DFT results

## Cu2CdSiS3Se (space group Cm)
r2SCAN+D3(BJ)-ATM results
ΔEf: -0.63 eV/atom

## Sr2SnSb2 (space group Cmc21)
HSE06 results
ΔEf: -0.82 eV/atom